DFT results

DFT-PBEsol predicts that a sheet of In2TeSe has a frequency of the lowest Γ-point optical mode (negative values denote imaginary frequencies) of 33.52 cm^-1.